Simulation summary

hydroxylated α-cristobalite SiO2(101) with 4.9 single silanols per nm², reaction O-H* + MnCp2 → O-Mn(C5H5)* + CpH (first ligand exchange), 1.63 nm² supercell by HSE06-D3(BJ)//r²SCAN+rVV10 (remark: r2SCAN+rVV10 missed its lab check on barriers; a spin crossing wasn't calculated) → activation barrier (from the adsorbed state) 0.04 eV, transition-state energy (relative to the separated reactants) -0.52 eV, reverse barrier (from the adsorbed products) 0.60 eV, overall barrier (largest rise from any state to a later one, desorption included) 0.63 eV
4H-SiC (space group P63mc), interstitial Ag, 4H polytype, charge 0, spin 1/2, about Cs symmetry, nucleus: C with 4 Si at 1.87 to 1.96 Å and 1 Ag at 2.30 Å, 1.96 Å from the atom with the most spin, mean of 2 alike by HSE06 hybrid DFT (remark: this charge is never the stable one) → principal ¹³C hyperfine value (smallest in size) 22.8 MHz, principal ¹³C hyperfine value (middle in size) 22.9 MHz, principal ¹³C hyperfine value (largest in size) 33.6 MHz, core-polarization part of the isotropic ¹³C hyperfine coupling -2.57 MHz